First-principles data

## tetragonal AgNa2NbS4 in I-42m, no. 121
r²SCAN + SOC results
r2SCAN+SOC band gap: 1.61 eV

## tetragonal F6KTl3 in I4/m, no. 87
r2SCAN results
ΔE_f: -2.2 eV/atom

## triclinic Ag2F8IrPd in P-1, no. 2
r2SCAN results
⟨q_Bader⟩(Ag): 0.88 e
⟨q_Bader⟩(Pd): 1.14 e
⟨q_Bader⟩(Ir): 2.13 e
⟨q_Bader⟩(F): -0.63 e

## cubic Ca3Co4P4 in I-43m, no. 217
r2SCAN results
absolute value of eQV_zz/h at the cobalt nucleus: 0.506 MHz
highest ν_NQR(Co): 0.108 MHz
zz component of the P electric-field-gradient tensor in its principal axis system: -3.67 ×10²¹ V/m²
asymmetry parameter of the electric field gradient at P: 0.00